compound	case	theory	remark	result
unsupported 5-cation-layer (111) slab cleaved from ferroelectric o-HfO₂ (Pca21)	peroxide-type oxygen adsorption on both sides, 4 O per side per 45 Å² cell, polar c-axis	PBEsol on r2SCAN+rVV10 geometries	not checked against measurements; the relaxation didn't fully converge; unsure, as the film's gap is nearly or fully closed in r2SCAN+rVV10; without spin, though a triplet is lower in r2SCAN+rVV10; includes the effect of the field from its faces' net charge	excess energy per surface area (mean of both faces, relative to the crystal and free O2 at 0 K) 1.948 J/m²; energy relative to the bulk monoclinic (P21/c) phase and free O2 at 0 K 606.1 meV per cation; energy change from the bare film (per O added as a peroxide, taking up O2, negative if favorable) 0.369 eV
free-standing (100) slab of nonpolar orthorhombic (Pbcn) ZrO₂ with 6 cation layers	5.0 × 5.6 × 5.2 Å cell setting, bare surfaces, lateral lattice parameters relaxed, areas from the unrelaxed slab	LDA on r2SCAN+rVV10 geometries	not checked against measurements; the Pbcn crystal isn't quite a minimum; the film left that phase as it relaxed, and what it became depends on the search	excess energy per surface area (mean of both faces, relative to the crystal) 1.074 J/m²; energy relative to the bulk monoclinic (P21/c) phase 523.2 meV per cation; magnitude of the difference between its faces' vacuum levels 0.00 eV
freestanding (100)-oriented film of GeO₂ in the α-PbO₂ structure (Pbcn, 2 cation layers thick)	bare slab, Miller indices for a 4.3 × 5.3 × 4.8 Å cell	r2SCAN+rVV10	not checked against measurements; the film left that phase as it relaxed, and what it became depends on the search	excess energy per surface area (mean of both faces, relative to the crystal) 1.872 J/m²; energy relative to the bulk rutile (P42/mnm) phase 1584.5 meV per cation; magnitude of the difference between its faces' vacuum levels 0.00 eV
a free-standing (001) film of 8 cation layers cut from polar orthorhombic (Pca21) Hf0.5Zr0.5O2	polar axis c, Hf and Zr in alternate planes, in-plane lattice relaxed, with areas as cut, bare, faces named by its polarization as cut	one-shot HSE06 on r2SCAN+rVV10 orbitals and geometries	not checked against measurements; the film left that phase as it relaxed, and what it became depends on the search	excess energy per surface area (mean of both faces, relative to the crystal) 1.100 J/m²; energy relative to the bulk monoclinic (P21/c) phase 293.6 meV per cation